## InAl2B2Sb4As (Imm2)
LAK results
hole eff. mass (directional harmonic avg.): 0.185 m_e

## Lu6Se5 (C2/m), ε_biax = -1.6% in the (001) plane
HSE results
calculated bandgap: 0.00 eV

## O8STeZn2 (P-4m2)
SevenNet-l3i5 (machine-learned potential) results
volume per atom: 23.3 Å³ per atom

## ordered Cd0.5Hg0.5S0.75Se0.25 (Pm), ε_biax = -1.5% in the (010) plane
HSE results
distance from Cd to its farthest first-shell neighbor: 2.637 Å
perpendicular strain ε_⊥ along the (010) normal: 1.480 %

## Bi5La6Sb (C2/m), uniaxial strain ε = -1.5% along [100]
r²SCAN results
volume per atom: 36.4 Å³ per atom

## CaLa3Pt2Si2 (Pm)
PET-MAD-S 1.6 (machine-learned potential) results
volume per atom: 25.3 Å³ per atom

## H8NO2PSi2 (P21/c)
r2SCAN+D3(BJ) results
remark: doubtful: it relaxed to a cell whose proportions differ from the given one's by over 8%
calculated bandgap: 3.46 eV

## AlLiPdZr (P-43m)
HSEsol results
calculated bandgap: 0.00 eV